First-principles data

1. bare TiN(100) vs. amorphous SiO2 (4.1 OH nm⁻²), initial uptake of (2,4-dimethylpentadienyl)(ethylcyclopentadienyl)ruthenium after the inhibitor ethanol (100 Pa; a full layer wherever it stays), under 10 Pa of precursor: transition-state theory on optB88-vdW//r²SCAN+rVV10 (no better than guessing on published processes) (remark: r2SCAN+rVV10 missed its lab check on sticking probabilities; first steps on ideal surfaces, not a film's selectivity; one patch of a glass that a learned potential made; the slab has a lower form; this approach missed its lab check on selectivity; uptake on SiO2 is rough; uptake on TiN(100) is rough) log10(rate on TiN(100) / rate on SiO2) at 250 °C -56.3, log10(rate on TiN(100) / rate on SiO2) at 350 °C -48.2
2. (2×1) Si0.5Ge0.5(100) with one hydrogen atom chemisorbed on each atom of the surface dimers, etch step (*Ge)(*GeH)(*Si)SiF + HF(g) + H2O(g) → (*GeH)(*Si)SiF2 + *GeH + H2O(g) (HF breaking the Si-Ge back bond, with H2O as the proton's relay), reacting Si initially bonded to F (1.61 Å), Si (2.36 Å), Ge (2.39 Å) and Ge (2.46 Å), breaking the 2.39 Å bond, cell area 1.22 nm²: r²SCAN+rVV10 (remark: one random arrangement of the alloy) Δμ per cell along the outward normal (final minus initial surface, any gaseous product removed) -0.10 e Å
3. amorphous In-Ga-Zn oxide (In:Ga:Zn = 2:1:3), O atom (bonded to 3 In and 1 Zn at 1.97 to 2.30 Å), defect-free, quenched sample 1: r²SCAN (remark: such values missed their lab check; a learned potential made the glass) ¹⁷O C_Q -2.02 MHz, η (EFG) 0.47
4. stack of SiO2 on the polar faces of GaN, interface 1, Ga-face GaN(0001)/SiO2: HSE (remark: one small model of the interface; this method missed its lab check) VBO (VBM of GaN minus VBM of amorphous SiO2) 1.04 eV, electron barrier height from the GaN CBM to the amorphous SiO2 CBM 3.22 eV
5. bare WC(0001), ending in W: r²SCAN+rVV10 d-band center εd (top-layer W, vs. EF) 0.45 eV
6. breakup of the free negative ion CF3COF⁻ into CF2CFO⁻ and F fragments, parent molecule: trifluoroacetyl fluoride: ωB97M-V//ωB97X-D3(BJ) (remark: not checked against measurements) E_diss at 0 K 3.40 eV
7. the reaction Al(CH3)2Cl2* → Al(CH3)Cl2* + CH3* on Al/Co-terminated CoAl(110): harmonic transition-state theory on r²SCAN+rVV10//rev-vdW-DF2 (remark: the same calculation in rev-vdW-DF2 missed its lab check on barriers; the barrier may be too low, as DFT didn't follow the whole path; no saddle, as the path falls straight to the products; the slab's lower magnetic state isn't used) log10 of the reverse rate coefficient in s⁻¹ per surface site at 300 °C, for unit coverages of the reacting species 10.9
8. bare Mo(110), ordered monolayer of the sulfonic acid C8H18O3S (R-SO3H → RSO3* + ½ H2, R = octyl), 4.77 molecules per nm², 1 per cell: optB88-vdW on rev-vdW-DF2 geometries (remark: not checked against measurements; noisy by about 0.05 eV) WF of the uncoated surface 4.84 eV
9. an O vacancy near the interface of amorphous HfO2 on amorphous InGaZn4O7, 0.2 Å into the amorphous HfO2 from interface 1, total charge 0, reaction: the O vacancy + H2 → 2 H on its cations: HISS + transition-state theory with a kT/h prefactor (remark: one path at one site in one model; more than one step, with one saddle converged; not checked against measurements) log10 of the zero-point-energy-corrected forward reaction frequency in Hz (s⁻¹) at 125 °C 6.9, log10 of the zero-point-energy-corrected forward reaction frequency in Hz (s⁻¹) at 400 °C 9.6, zero-point-corrected log10 of the reverse reaction rate in s⁻¹ at 125 °C -15.9, zero-point-corrected log10 of the reverse reaction rate in s⁻¹ at 400 °C -3.9
10. aqueous-phase conversion of [Ga(H2O)6]³⁺ to [Ga(C2H3O3)(H2O)4]²⁺ by uptake of C2H3O3⁻ and loss of 2 H2O, ligand, in any protonation state: glycolate: ωB97M-V/C-PCM//B3LYP-D4 with no outer waters (remark: the same calculation in ωB97M-V/SMD missed its lab check) log10 K_assoc at T = 25 °C 18.0
11. WCl5 on an unpassivated Si(100) wafer surface, p(2×2) with buckled dimers, not dissociated, surface concentration 0.85E14 cm-2: rev-vdW-DF2//r²SCAN+rVV10 (remark: the same calculation in r2SCAN+rVV10 missed its lab check; at best metastable, as a reacted form is lower in r2SCAN+rVV10) adsorption energy (negative if bound) -2.34 eV
12. elementary step CH3CN* + O* → CH2CN* + OH* on W(110): optB88-vdW//rev-vdW-DF2 (remark: the same calculation in rev-vdW-DF2 missed its lab check) activation energy relative to the separately adsorbed reactants 1.95 eV
13. SiO2 on Si(001) under 1.5% biaxial tension, Si atom (bonded to 1 O at 1.66 Å and 2 Si at 2.30 to 2.34 Å; 1.4 Å from the defect's centre; 0.9 Å into the Si from the interface) at an O vacancy (charge 0; 0.3 Å into the Si from the interface) in a stack: HSE (remark: one small model of the interface) Si IAO charge (ground state) 0.55 e
14. gaseous W(CO)5(PH3)⁺, doublet, cation of: pentacarbonyl(phosphine)tungsten: ωB97X-D3(BJ) ZPVE 1.872 eV
15. defect complex of W_Ga and H near the interface of amorphous Al2O3 on amorphous InGaZnO4, d_int = 2.4 Å (in a-InGaZnO4, from interface #1): r²SCAN (remark: one site in one model; includes a wider rearrangement of the stack; not checked against measurements) binding energy (positive if bound) relative to interstitial H 4.7 Å into the amorphous InGaZnO4, Fermi level at the VBM of amorphous InGaZnO4 -0.20 eV, H dissociation energy to interstitial H 4.7 Å into a-InGaZnO4, EF at mid-gap of a-InGaZnO4 -0.20 eV, binding energy (positive if bound) relative to interstitial H 4.7 Å into the amorphous InGaZnO4, Fermi level at the CBM of amorphous InGaZnO4 -0.20 eV
16. RhAl [Pm-3m, cubic], freestanding 0.57-nm-diameter nanowire oriented along the [110] direction, periodic Al4Rh4 cell of 8 atoms, current parallel to the wire, at 300 K: PBEsol + non-self-consistent spin-orbit coupling on rescaled r²SCAN geometries (remark: not checked against measurements) ballistic conductance 2.95 G₀, ballistic conductance per unit area 0.916 ×10¹⁵ S/m², (G_bal/A)/(G_bal/A)_bulk 2.17, relative conductivity σ/σ_bulk (constant-τ approximation, same τ for both) 1.72
17. B4 ZnO, Sb_Zn, +1 charge state, 1 × 10²⁰ defects per cm³, excluding phonon scattering by free carriers: HSE06 (partly with r²SCAN force constants) + T-matrix and Boltzmann transport (remark: the same calculation in r2SCAN missed its lab check on dopants that give free carriers) average phonon-defect scattering rate at 1.5 THz due to the mass difference only 0.90 ns⁻¹, average phonon-defect scattering rate at 2 THz due to the mass difference only 4.5 ns⁻¹, average phonon-defect scattering rate at 3 THz due to the mass difference only 31 ns⁻¹, average phonon-defect scattering rate at 4 THz due to the mass difference only 20 ns⁻¹
18. hydrogenated amorphous silicon carbonitride (SiCN:H) with 39% H (modelled as Si36N22C28H54), one CO molecule, at one cell's bottleneck, centred 1.87 Å from the nearest atom of the undisturbed glass, closest contact C to H 2.17 Å: r²SCAN on r²SCAN+rVV10 geometries (remark: not checked against measurements; the glass is a bond-switching model; for the intact gas, which may also react with the glass; the gas only turns or shifts at the saddle) gas permeation barrier, taken as the maximum insertion energy along the easiest path through the glass with respect to the free gas 0.63 eV, migration barrier from the lowest-energy site to the highest saddle point on the most favorable path through the glass 0.56 eV
19. dissociative electron attachment to gas-phase RhS producing Rh⁻ and S: B2GP-PLYP-D3(BJ)//ωB97X-D3(BJ) (remark: not checked against measurements; an atom's spin-orbit lowering may be too small) thermochemical threshold Eth(0 K) 2.75 eV
20. vapor-phase conversion of ZnCl2 and SiH2Cl2 into ZnHCl and SiHCl3 by exchange of ligands: r²SCAN-D4//ωB97X-D3(BJ) (remark: not checked against measurements) ΔrH(298 K) 12.8 kJ/mol
21. an isolated pair of neutral Co and Y atoms, lowest electronic state found, spin-unrestricted: scalar-relativistic PBE0 (remark: unlike r2SCAN's) twice the total spin projection (2S_z) at 2 Å 2
22. amorphous phase of In-Ga-Zn-O with 3:2:1 cation stoichiometry, In atom (neighbours O at 2.08, 2.12, 2.13 and 2.22 Å; nearest metal Ga at 2.95 Å; 5.17 Å from the defect) at an O vacancy (charge +1; the missing O was bonded to 1 In, 1 Ga and 1 Zn; nearest metals Zn at 2.1 Å, In at 2.4 Å, Ga at 2.4 Å, Ga at 2.6 Å and Zn at 3.2 Å): LAK on r²SCAN geometries (remark: not checked against measurements; a learned potential made the glass; the isotropic part lacks core polarization; this form is never the stable one in HSE06) isotropic hyperfine interaction with the indium-115 nucleus 1099 MHz, smallest-magnitude principal value of the ¹¹⁵In hyperfine tensor 1038 MHz, ¹¹⁵In hyperfine coupling tensor principal component (intermediate in magnitude) 1039 MHz, principal ¹¹⁵In hyperfine coupling constant of greatest magnitude 1220 MHz
23. amorphous In-Ga-Zn oxide (In:Ga:Zn = 1:1:4), O atom (bonded to 1 In, 1 Ga and 1 Zn; 3.95 Å from the defect) at interstitial H (charge -1; as a hydroxyl; nearest metals In at 2.4 Å, Zn at 2.5 Å, In at 2.6 Å, Zn at 2.6 Å and Ga at 3.5 Å): LAK on r²SCAN geometries (remark: such values missed their lab check; a learned potential made the glass; it may ionize in a larger cell; metals trap two of the electrons, and in HSE06 such forms are almost never as stable as charge +1) ¹⁷O C_Q 4.01 MHz
24. amorphous HfO2 with 6.7 OH per nm², tricarbonyl(trimethylenemethane)ruthenium adsorbed on a full inhibitor layer of acetic acid (bound by AcOH + OH* → C2H3O2* + H2O; 6.7 per nm²), 1.19 nm² cell: transition-state theory on rev-vdW-DF2//r²SCAN+rVV10 (remark: not checked against measurements; one patch of a glass that a learned potential made; with estimated vibrations) log10 of the molecular desorption rate constant in s⁻¹ at 150 °C 12.1
25. non-crystalline Ta2O5 with 4.7 surface OH groups per square nanometer, inhibitor layer of pyridine (bound by pyridine → pyridine*), surface cell area 1.27 nm²: rev-vdW-DF2//r²SCAN+rVV10 (remark: r2SCAN+rVV10 missed its lab check on layers' densities and losses; one patch of a glass that a learned potential made; the slab has a lower form) reaction energy per additional molecule on increasing the coverage from 0 to 0.8 nm⁻² -1.39 eV
26. gas-phase dissociation nPrSH⁻ (in loosely held pieces) → C2H5⁻ + CH2SH, parent molecule: 1-propanethiol: ωB97M-V//ωB97X-D3(BJ) (remark: not checked against measurements; the ion is at best metastable) E_diss at 0 K 3.06 eV
27. amorphous phase of In-Ga-Zn-O with 3:1:2 cation stoichiometry, In atom (neighbours O at 2.11, 2.11 and 2.14 Å; nearest metal In at 3.16 Å; 1.76 Å from the defect) with the most spin in its sphere at an O vacancy (charge +1; the missing O was bonded to 1 In, 1 Ga and 2 Zn; nearest metals In at 1.8 Å, Zn at 2.2 Å, Zn at 2.6 Å, Ga at 3.0 Å and Ga at 3.6 Å): r²SCAN (remark: a learned potential made the glass; this form is never the stable one in HSE06) l = 0 component of the spin population in the atom's PAW augmentation sphere 0.150 electrons, p contribution to the atom's net spin in its projector augmented-wave (PAW) sphere 0.086 electrons, spin-up minus spin-down d occupation in the atom's PAW sphere 0.000 electrons
28. the (43-73) twin boundary in WC-type TaN: r²SCAN (remark: not checked against measurements) Griffith work of fracture to the crystal's plain, relaxed surfaces 4.30 J m⁻², ideal work of cleavage of the bulk crystal on the GB planes 7.05 J m⁻²
29. Ga2O3 (amorphous), O atom (bonded to 3 Ga; 3.73 Å from the defect) at an O vacancy holding two H (charge +2; as one H on metal and a hydroxyl; the missing O was bonded to 3 Ga; nearest metals Ga at 1.8 Å, Ga at 1.8 Å, Ga at 2.6 Å, Ga at 3.1 Å and Ga at 3.5 Å): LAK on r²SCAN geometries (remark: such values missed their lab check; a learned potential made the glass) ¹⁷O C_Q -4.53 MHz
30. In2O3 (amorphous), O atom (bonded to 4 In; 3.10 Å from the defect) at an O vacancy (charge 0; the missing O was bonded to 4 In; nearest metals In at 1.6 Å, In at 1.8 Å, In at 2.4 Å, In at 2.5 Å and In at 3.7 Å): r²SCAN (remark: such values missed their lab check; a learned potential made the glass) ¹⁷O C_Q -2.35 MHz, η (EFG) 0.41
31. α-cristobalite SiO2(101) with 4.9 Si-CH3 per nm², etch step (*O)3Si(CH3) + HCl(g) → (*O)3SiCl + CH4(g) (HCl replacing CH3), cell area 1.63 nm²: r²SCAN+rVV10 (remark: charges from the smooth valence density) q_Bader(reacting Si) at the TS 3.16 e, q_Bader(reacting C) at the TS -0.53 e, q_Bader(reacting Cl) at the TS -0.70 e, q_Bader(reacting H) at the TS 0.11 e
32. SiI3N(C(CH3)(NCH3))(CH3) adsorbed on Si-terminated MnP-type RhSi(011) (axes b < a < c): r²SCAN+rVV10//rev-vdW-DF2 (remark: the same calculation in rev-vdW-DF2 missed its lab check; a lower, chelated state may have been missed) adsorption energy E_ads (negative = bound) -1.64 eV, ΔE_form against gas-phase CH4, NH3, SiH4, HI and H2 0.70 eV